Computed values

r²SCAN predicts that Sc6BiSe5 (space group C2/m, No. 12) has an average Bader charge of Bi of -1.56 e, an average Bader charge of Sc of 1.57 e and an average Bader charge of Se of -1.58 e. r²SCAN predicts that Ag4PdSr (space group P-6m2, No. 187) has an absorption cross section per unit volume of a small sphere in water from 400 to 700 nm of 35 μm²/μm³ and an absorption cross section per unit volume of a small sphere in water from 700 to 1350 nm of 4.1 μm²/μm³. r²SCAN gives AgCu3 (space group C2/m, No. 12) an absorption cross section per unit volume of a small sphere in water from 400 to 700 nm of 30 μm²/μm³ and an absorption cross section per unit volume of a small sphere in water from 700 to 1350 nm of 0.90 μm²/μm³. r²SCAN shifted to the HSE06 gap predicts that CsYSe3O8 (space group P-1) has a direct absorption onset at α = 1 μm⁻¹ of 5.29 eV, a calculated absorption onset relative to the band gap of 0.10 eV, a direct absorption onset at α = 10 μm⁻¹ of 5.44 eV, a direct absorption coefficient at 589 nm of 0.00 per μm and an ideal solar cell efficiency for a 0.5 μm thick absorber with direct absorption only of 0.0 %. r²SCAN gives HfAg3F8 (space group Pm-3m, No. 221) an average volume of silver atoms by Bader partitioning of 17.0 Å3, an average volume of hafnium atoms by Bader partitioning of 9.6 Å3 and an average volume of fluorine atoms by Bader partitioning of 12.5 Å3. r²SCAN predicts that Pd2SnBi (space group Pmmn) has a bare plasma frequency ω_pl of 5.61 eV, an rms band velocity at the Fermi level of 7.17 ×10⁵ m/s, a resistivity–mean free path product (ρλ) of 12.6 ×10⁻¹⁶ Ω m², a lowest free-carrier plasma energy of 5.17 eV, a largest principal value of ω_p of 5.94 eV and a resistivity × MFP along the best axis of 11.2 ×10⁻¹⁶ Ω m². r²SCAN predicts that GdSF (gadolinium fluorosulfide) (space group P4/nmm, No. 129) has an in-plane electron effective mass m*_ab of 0.36 mₑ and a conduction-band effective mass along c of 1.1 mₑ. r²SCAN gives YSeO4F (space group C2/m, No. 12) an electric field gradient (EFG) V_zz at yttrium nuclei of -5.04 ×10²¹ V/m², an asymmetry parameter of the electric field gradient at Y of 0.16, an electric field gradient (EFG) V_zz at selenium nuclei of -4.11 ×10²¹ V/m², an asymmetry parameter of the electric field gradient at Se of 0.75, an electric field gradient (EFG) V_zz at fluorine nuclei of 3.23 ×10²¹ V/m² and an asymmetry parameter of the electric field gradient at F of 0.33.